According to PBEsol, a Ge-for-Al substitution (GeAl) (10-fold site) in PdAl2 (No. 62) (1-in-16 replacement) has an electronic density of states near the Fermi level (within about 0.4 eV) of 0.250 states/eV per atom. According to HSE06, a neutral P-on-Hf antisite in HfZr3P4 (Pm-3m) (32-atom cell) has an electronic density of states near the Fermi level (within about 0.4 eV) of 0.371 states/eV per atom. According to HSE06, a neutral Os monovacancy (VOs) in Sr2TiOsO6 (No. 225) (40 atoms/cell) (remark: doubtful: the run may have ended in a false, metastable or unconverged electronic or spin state) has an electronic density of states near the Fermi level (within about 0.4 eV) of 0.251 states/eV per atom. According to optB88-vdW, W5Mo3 (No. 25) has an electronic density of states near the Fermi level (within about 0.4 eV) of 0.561 states/eV per atom. At the r2SCAN level, a Na-for-Zr substitution (NaZr) in ZrIr5P (No. 123) (1-in-4 replacement) shows an electronic density of states near the Fermi level (within about 0.4 eV) of 0.651 states/eV per atom. According to MS2, FeNi2O4 (No. 227) has an electronic density of states near the Fermi level (within about 0.4 eV) of 0.306 states/eV per atom, a spin polarization near the Fermi level of 84.99 % and a highest spin magnetic moment among all atomic sites of 1.454 μ_B. According to r2SCAN, a Zr-for-Ta substitution (ZrTa) (site 2 of 4) in Ta4WTiC6 (No. 156) (1-in-16 replacement) has an electronic density of states near the Fermi level (within about 0.4 eV) of 0.300 states/eV per atom. At the HSE06 level, a Sn-for-Mg substitution (SnMg) in MgMn2Rh3 (No. 123) (1-in-4 replacement) shows an electronic density of states near the Fermi level (within about 0.4 eV) of 0.526 states/eV per atom, a spin polarization near the Fermi level of 28.05 %, a M_tot per cell of 39 μ_B and a highest spin magnetic moment among all atomic sites of 4.223 μ_B. According to PBEsol, a neutral Ba vacancy in Ba2MgPtO6 (Fm-3m) (30-atom cell) has an electronic density of states near the Fermi level (within about 0.4 eV) of 0.698 states/eV per atom. According to vdW-DF2, an Al-for-Co substitution (AlCo) (next to 4 Co, 2 Mn, 4 Ni and 2 Pt) in MnCo3PtNi3 (No. 25) (1-in-12 replacement) has an electronic density of states near the Fermi level (within about 0.4 eV) of 1.371 states/eV per atom, a spin polarization near the Fermi level of -15.11 %, a M_tot per cell of 32.59 μ_B and a highest spin magnetic moment among all atomic sites of 2.702 μ_B. At the r2SCAN+rVV10 level, a Ni-for-Al substitution (NiAl) (site 1 of 3) in AgAl5 (No. 164) (1-in-20 replacement) (remark: doubtful) shows an electronic density of states near the Fermi level (within about 0.4 eV) of 0.308 states/eV per atom. At the SOGGA11 level, a neutral Si monovacancy (VSi) (next to 9 Mo and 1 Ni) in Mo9NiSi6 (No. 5) (32 atoms/cell) shows an electronic density of states near the Fermi level (within about 0.4 eV) of 0.649 states/eV per atom. At the HISS level, a P-for-As substitution (PAs) (site 1 of 3) in Sr2AuCu3As4 (No. 115) (1-in-16 replacement) shows an electronic density of states near the Fermi level (within about 0.4 eV) of 0.267 states/eV per atom. According to r2SCAN, an Au-for-Pt substitution (AuPt) in Zr2PtSi2 (No. 127) (1-in-6 replacement) has an electronic density of states near the Fermi level (within about 0.4 eV) of 0.393 states/eV per atom. At the PBEsol level, LaPd4AlIn (No. 119) shows an electronic density of states near the Fermi level (within about 0.4 eV) of 0.435 states/eV per atom and a mixing energy relative to LaPd4In2 and LaPd4Al2 in the I4/mmm structure of 12.16 meV/atom. According to PBEsol, Mo substituting for Ti in TiNbSi (P31m) (1 in 9) has an electronic density of states near the Fermi level (within about 0.4 eV) of 0.778 states/eV per atom. According to PBEsol, a neutral Pd vacancy in La2PdSi3 (Fmmm) (24-atom cell) has an electronic density of states near the Fermi level (within about 0.4 eV) of 0.477 states/eV per atom. According to MS-B86bl, a Cr-for-Si substitution (CrSi) (site 1 of 2) in Pt2Si (diplatinum silicide) (No. 157) (1-in-9 replacement) has an electronic density of states near the Fermi level (within about 0.4 eV) of 0.329 states/eV per atom, a spin polarization near the Fermi level of 27.89 %, a M_tot per cell of 2.796 μ_B and a highest spin magnetic moment among all atomic sites of 2.716 μ_B. At the BEEF-vdW level, neutral interstitial O (O_i) in LiVO2 (No. 141) (32 atoms/cell) shows an electronic density of states near the Fermi level (within about 0.4 eV) of 0.406 states/eV per atom, a M_tot per cell of 0.007 μ_B and a highest spin magnetic moment among all atomic sites of 1.618 μ_B. According to r2SCAN, a neutral Ti vacancy (next to 6 Au, 6 Ti and 2 Zr) in ZrTi3Au4 (P4mm) (32-atom cell) has an electronic density of states near the Fermi level (within about 0.4 eV) of 0.666 states/eV per atom. According to LDA, a Cd-for-Mg substitution (CdMg) (6-fold site) in CaMg4Rh (No. 51) (1-in-16 replacement) has an electronic density of states near the Fermi level (within about 0.4 eV) of 0.511 states/eV per atom. At the r2SCAN+rVV10 level, a neutral Tc monovacancy (VTc) in TcBr3 (technetium tribromide) (No. 59) (32 atoms/cell) shows an electronic density of states near the Fermi level (within about 0.4 eV) of 0.947 states/eV per atom. At the MS2 level, Sr4MoWO8 (No. 65) shows an electronic density of states near the Fermi level (within about 0.4 eV) of 0.267 states/eV per atom, a spin polarization near the Fermi level of -55.80 % and a highest spin magnetic moment among all atomic sites of 1.784 μ_B. At the PBEsol level, a neutral K monovacancy (VK) (site 1 of 2) in K3HfNb2O9 (No. 164) (30 atoms/cell) shows an electronic density of states near the Fermi level (within about 0.4 eV) of 0.468 states/eV per atom.